Calculated properties

1. ZnHfN2 (space group P3m1): r2SCAN+rVV10 E_form -1.2 eV atom⁻¹
2. PbSb2Te4 (space group R-3m): r2SCAN+rVV10 max. principal κ_L (300 K, BTE, r2SCAN) 1.31 W/mK